formula, symmetry, system, functional, result
TiTaNbRh(110) surface, "F-43m, #216", t_film = 4.5 Å, PBEsol, surface energy 2.3 J/m2
LaCu2P2, -, "(10-11)-oriented slab, ca. 12 Å thick, in the ordered crystal's own setting, outermost La sites occupied by Gd", r2SCAN, net magnetic moment 0.7 μB/atom